Simulation summary

Q: What does r2SCAN+U fit to orders give for iron orthotantalate (#109) (transition: Néel)?
A: The mean-field T_N from exchange constants fitted to magnetic orderings is 313 K, the Curie–Weiss temperature ΘCW from exchange parameters fitted to magnetic orderings is -415 K, the magnon bandwidth from energy mapping is 34 meV and the magnon velocity from energy mapping is 10.5 km s⁻¹.
When FeTaO4 (P42/mnm) is measured, the Curie-Weiss temperature is -456 K.

Q: What does r2SCAN+U fit to orders give for nickel manganese oxide (Ni₆MnO₇) (#166) (transition: Néel)?
A: The mean-field T_N from exchange constants fitted to magnetic orderings is 445 K, the Curie–Weiss temperature ΘCW from exchange parameters fitted to magnetic orderings is -428 K, the magnon bandwidth from energy mapping is 126 meV and the magnon velocity from energy mapping is 32.1 km s⁻¹.

Task: estimate the r2SCAN fit to orders result for Cl₂Mn₂O (#43) (transition: Néel).
Answer: mean-field T_N from exchange constants fitted to magnetic orderings 288 K, Curie–Weiss temperature ΘCW from exchange parameters fitted to magnetic orderings -597 K, magnon bandwidth from energy mapping 44 meV and magnon velocity from energy mapping 16.6 km s⁻¹

Q: What does r2SCAN+U fit to orders, mean field give for lithium iron fluoride (LiFeF₄) (#109) (transition: Néel)?
A: The mean-field T_N from exchange constants fitted to magnetic orderings is 166 K.

Q: What does r2SCAN+rVV10 fit to orders give for magnesium manganese telluride (MgMn₃Te₄) (#43) (transition: Néel)?
A: The mean-field T_N from exchange constants fitted to magnetic orderings is 418 K, the Curie–Weiss temperature ΘCW from exchange parameters fitted to magnetic orderings is -559 K, the magnon bandwidth from energy mapping is 50 meV and the magnon velocity from energy mapping is 23.4 km s⁻¹.

Q: What does r2SCAN fit to orders, mean field give for Mn2ZnP2 (P42/nmc) (transition: Néel)?
A: The mean-field T_N from exchange constants fitted to magnetic orderings is 1452 K.

Q: What does r2SCAN fit to orders, mean field give for barium technetium oxide (Ba₃Tc₂O₇) (#139) (transition: Néel)?
A: The mean-field T_N from exchange constants fitted to magnetic orderings is 1312 K.

Q: What does r2SCAN+U fit to orders, mean field give for lanthanum nickel oxide (La₂NiO₄) (#64) (transition: Néel)?
A: The mean-field T_N from exchange constants fitted to magnetic orderings is 447 K.

Q: What does r2SCAN+U+rVV10 fit to orders, mean field give for LiTl2FeCl6 (P4/mbm) (transition: Néel)?
A: The mean-field T_N from exchange constants fitted to magnetic orderings is 557 K.

Task: estimate the r2SCAN+rVV10 fit to orders, mean field result for Rb2Mn3Te4 (Ibam) (transition: Néel).
Answer: mean-field T_N from exchange constants fitted to magnetic orderings 813 K

Task: estimate the r2SCAN+U+rVV10 fit to orders, mean field result for potassium iron chloride (K₃Fe₂Cl₉) (#5) (transition: Néel).
Answer: mean-field T_N from exchange constants fitted to magnetic orderings 233 K

Q: What does r2SCAN+U fit to orders, mean field give for F₄Fe₂O (#139)?
A: The mean-field T_N from exchange constants fitted to magnetic orderings is 1152 K.